[HSE06] Mg3MnScN4 (P2/c, monoclinic): volume = 12 Å³ per atom
[AMSET (on r2SCAN's bands)] ordered Mg0.25Cd0.75S (I-42m, tetragonal), light: 450, lifetime: 1, gap: G0W0, bands: semilocal: mobility of electrons in the cell = 175.5 cm²/(V s), mobility of holes in the cell = 11.3 cm²/(V s)
[r²SCAN] SrCrTiO6 (P-1): volume = 13 Å³ per atom
[r²SCAN] V2FeIr (Immm, orthorhombic) (remark: the magnetic order is undecided): largest atomic moment = 2.78 μB, magnetisation = 0.00 T, size of the spin polarisation at Fermi level = 0.00 %
[r2SCAN+rVV10] Mg2Sc2Se5 (P-3m1, trigonal): formation energy = -1.5 eV per atom
[r²SCAN] Gd7Ni4Sb7 (R3) (remark: the magnetic order is undecided): net magnetic moment = 0.0 μB per atom
[r2SCAN+rVV10] NiMnS2 (R3m, rhombohedral): volume = 16 Å³ per atom
[r2SCAN+rVV10] Al3SbO6 (P21/m, monoclinic): computed band gap = 3.0 eV
[r2SCAN+rVV10] GeV2S5 (C2/m, monoclinic): net magnetic moment = 0.0 μB per atom
[r²SCAN] UNb3 (P21/m, monoclinic) (remark: the magnetic order is undecided): largest atomic moment = 0.52 μB, magnetisation = 0.02 T, size of the spin polarisation at Fermi level = 1 %, lead of parallel spins over the best other order = 0.0 meV per magnetic atom
[r²SCAN] Cs3CdVSe5 (C2/m, monoclinic): net magnetic moment = 0.0 μB per atom
[r²SCAN] W2CuSn (P-3m1, trigonal): formation energy = 0.1 eV per atom
[r²SCAN] W6C5 (P63/mcm, hexagonal): density = 15.98 g/cm³, cohesive energy = 7.88 eV/atom, states at Fermi level = 0.313 per eV per atom
[r2SCAN+DMFT at 600 K with a fixed double counting] CaFeC2 (Amm2, orthorhombic), double counting: fixed, bands: r2scan, kelvin: 600: magnetic ions' share of the states at the poorer edge of the gap by DMFT, taken as 0 if there is no gap or a wide band sets it = 0.00 %
[HSE06] Pd5Hg8Te2 (P-4m2, tetragonal): computed band gap = 0.0 eV
[r²SCAN] ZrSi6 (Cmcm, orthorhombic): density = 3.18 g/cm³, energy above competing phases = 151 meV/atom, cohesive energy = 4.94 eV/atom, states at Fermi level = 0.27 per eV per atom
[r2SCAN+rVV10] Sc2SeS2 (Fddd, orthorhombic): net magnetic moment = 0.0 μB per atom
[r²SCAN] CaCoGe (P4/nmm, tetragonal): net magnetic moment = 0.0 μB per atom
[r2SCAN+rVV10] NaInSnSb (R-3m, rhombohedral), (0001)-oriented surface: surface energy = 0.3 J/m²
[r2SCAN+rVV10] LaPdSb3 (Pbcm, orthorhombic): density = 7.79 g/cm³, energy above competing phases = -11 meV/atom, cohesive energy = 4.24 eV/atom, states at Fermi level = 0.24 per eV per atom
[r2SCAN+rVV10] PtIn2GeS5 (P-1, triclinic): density = 5.73 g/cm³, energy above competing phases = 35 meV/atom, cohesive energy = 4.07 eV/atom
[r²SCAN] Cs2KMoOF5 (I4mm, tetragonal): formation energy = -2.8 eV per atom
[r2SCAN+rVV10] NiCoTe3 (Imma, orthorhombic): volume = 22 Å³ per atom
[r²SCAN] Na2SnTeO6 (P21/c): bulk modulus = 142 GPa